RbO (Fm-3m) | LDA | formation energy -0.6 eV atom⁻¹ [measured: Rb2O2 (Immm): formation enthalpy -472 kJ/mol (298 K)]
HfSnO$_4$ (Cmmm) | GGA-PBE | formation energy -2.5 eV atom⁻¹
ordered ZrS$_{0.5}$Te$_{1.5}$ (P-3m1) | rev-vdW-DF2 | formation energy -1.0 eV atom⁻¹
ordered Mg$_{0.25}$Cd$_{0.25}$Zn$_{0.5}$O (Pm) | GGA-PBEsol | formation energy -1.6 eV atom⁻¹
SiGeO4 (Cmmm) | revTPSS (remark: doubtful: it includes the strain energy of another functional's geometry) | formation energy -2.2 eV atom⁻¹
MgHg$_2$PAs (P3m1) | PET-MAD-S 1.6 (machine-learned potential) | formation energy 0.0 eV atom⁻¹
Ca$_2$SbTaO$_6$ (I4/m) | LDA (remark: doubtful: it includes the strain energy of another functional's geometry) | formation energy -2.8 eV atom⁻¹
ordered MgS$_{0.875}$Se$_{0.125}$ (P3m1) | GGA-PBEsol | formation energy -1.4 eV atom⁻¹
ordered AlTe$_{0.25}$Se$_{0.5}$S$_{0.25}$ (P3m1) | PET-OMat-S+D3(BJ) (machine-learned potential) | formation energy -0.6 eV atom⁻¹
MgLiF$_3$ (Pm-3m) | PET-MAD-S 1.6 (machine-learned potential) | formation energy -3.4 eV atom⁻¹
PbSi3C2Ge2 (P3m1) | GGA-PBEsol | formation energy 0.1 eV atom⁻¹
YNiGa$_3$ (Cmmm) | PET-OMat-S (machine-learned potential) | formation energy -0.5 eV atom⁻¹